Within DFT (r2SCAN), a neutral C vacancy in SnGe2C (space group P-6m2) (32-atom cell) is found to have a maximum host-atom displacement of 0.858 Å. Within DFT (r2SCAN), the neutral He interstitial (Heᵢ) in Ca₅Ga₂Al (space group Fmmm, no. 69) (periodic cell with 32 atoms) is found to have a maximum host-atom displacement of 0.099 Å.